DFT results

## ordered Sn<sub>0.5</sub>Ge<sub>0.25</sub>Si<sub>0.25</sub> (I-42d)
r2SCAN results
density: 5.02 g cm⁻³
E<sub>hull</sub> (compound itself excluded from the hull): 91 meV/atom
cohesive energy: 3.68 eV atom⁻¹

## silver arsenate (Ag<sub>3</sub>AsO<sub>4</sub>) (P-43n), neutral vacant O site
r2SCAN results
ΔM<sub>tot</sub> per vacancy: 0.00 Bohr magnetons

## Hf<sub>3</sub>Ti<sub>2</sub>Al<sub>3</sub> (10-10) (P6<sub>3</sub>/mcm)
the study of adsorption in HSE06 (starting from r2SCAN's structures) results
E<sub>ads</sub>(N) from HSE06: -3.33 eV

## LaMg5Ni2 (Immm), (103) surface
RPBE results
DFT-RPBE adsorption energy E<sub>ads</sub> of H: -0.50 eV
DFT-RPBE adsorption energy E<sub>ads</sub> of S: -2.20 eV
RPBE adsorption energy of H relative to that of S: 1.70 eV

## MoZnAl<sub>2</sub> (112) (I4/mmm)
r2SCAN results
E<sub>vac</sub> − E<sub>F</sub>: 4.46 eV

## Zn<sub>3</sub>In<sub>2</sub>Te<sub>6</sub> (20-1) (C2)
r2SCAN+rVV10 results
VBM depth below vacuum: 5.35 eV

## CdPd<sub>3</sub>O<sub>4</sub> (Pm-3n)
r2SCAN results
magnetic moment per atom: 0.00 Bohr magnetons per atom

## VPd2 (Immm)
r2SCAN results
computed E<sub>g</sub>: 0.00 eV

## NaRh<sub>4</sub>As<sub>12</sub> (310) (Im-3)
PBEsol results
surface energy: 1.11 J/m2

## YFe<sub>2</sub>Si<sub>2</sub> (I4/mmm)
r2SCAN results
ΔH<sub>f</sub>: -0.58 eV atom⁻¹

## Mn3Co4Ge (I4/mmm), transition: Curie
r2SCAN linear response, Monte Carlo results
Curie point from linear-response theory: 888 K

## Ga7AlO12 (P-1), interstitial Fe
r2SCAN, against HSE06's band edges results
donor ionisation energy (E<sub>C</sub> − E<sub>D</sub>): 0.03 eV
energy separation between the deepest defect level and the nearest band edge: 1.98 eV

## Pd<sub>2</sub>AuHg (331) (Fm-3m)
r2SCAN results
surface energy: 1.17 J/m2

## Ti<sub>6</sub>C<sub>3</sub>N<sub>2</sub>H (C2/m)
r2SCAN results
magnetic moment per atom: 0.00 Bohr magnetons per atom

## double perovskite Ba2MnMoO6 (Fm-3m)
HSE06 (on a learned potential's structures, which DFT didn't relax again where its forces were small, with any size correction from that potential's own relaxations, and in HSE06's lattice) results
remark: here with no correction for the supercell's size
O vacancy migration barrier for 3D diffusion (HSE06): 1.16 eV

## Sc6Sb5Te (C2/m), interstitial P
r2SCAN+rVV10 results
effective volume of one added phosphorus atom: 30.5 Å3
change in total magnetic moment of the cell on adding one P atom: 0.00 Bohr magnetons

## Sc<sub>3</sub>NiAl<sub>3</sub>Si<sub>2</sub> (P-62m)
r2SCAN results
computed E<sub>g</sub>: 0.00 eV

## ThTa<sub>2</sub>O<sub>7</sub> (Imma)
r2SCAN results
computed E<sub>g</sub>: 3.74 eV

## Ba4BiInO8 (Cmmm)
PBEsol results
ΔH<sub>f</sub>: -2.21 eV atom⁻¹

## L12 Cu3Au (Pm-3m), (221) surface
RPBE results
surface energy: 1.04 J/m2

## YZnGa (P6<sub>3</sub>/mmc)
r2SCAN results
Wulff shape elongation: 1
equilibrium crystal shape (ECS) flatness: 1.27
average surface energy of the equilibrium crystal shape: 1.18 J/m2
E<sub>f</sub> of a 5 nm nanoparticle: -0.456 eV atom⁻¹
equilibrium morphology sphericity: 0.90

## YMg<sub>5</sub>Pd<sub>6</sub> (P2/m)
r2SCAN results
density: 7.01 g cm⁻³
E<sub>hull</sub> (compound itself excluded from the hull): 25 meV/atom
cohesive energy: 3.84 eV atom⁻¹
density of states at the Fermi energy: 0.41 per eV per atom

## MgRuSb (P4/nmm)
r2SCAN+rVV10 results
B<sub>0</sub>: 100 GPa

## BaGaN (C2/m)
r2SCAN results
volume per atom: 23.6 Å^3/atom

## Ca2Zn7 (R-3m)
r2SCAN results
volume per atom: 17.9 Å^3/atom

## spinel LiTi<sub>2</sub>O<sub>4</sub> (100) (Fd-3m)
RPBE results
DFT-RPBE adsorption energy E<sub>ads</sub> of H: 0.074 eV

## Sn<sub>15</sub>RuTe<sub>16</sub> (R3m)
r2SCAN+rVV10 results
volume per atom: 30.9 Å^3/atom

## SrAu<sub>2</sub>As<sub>4</sub> (001) (Fddd)
r2SCAN results
surface energy: 0.37 J/m2

## Ca<sub>3</sub>MoO<sub>6</sub> (R3)
r2SCAN results
ΔH<sub>f</sub>: -2.91 eV atom⁻¹

## Bi5Fe2O12 (C2/m)
r2SCAN+rVV10 results
magnetic moment per atom: 0.00 Bohr magnetons per atom

## orthorhombic bismuth metasilicate (Cmc2<sub>1</sub>)
the study of doping limits (r2SCAN, against HSE06's band edges) results
n-type Fermi-level pinning position below the conduction band edge: 0.70 eV
p-type doping limit above the VBM: 1.23 eV

## SrGa4O7 (C2/c)
a calculation of effective masses (r2SCAN on HSE06's structure, without spin-orbit coupling) results
remark: or more
m<sub>h</sub>* along the heaviest direction: 50 m_e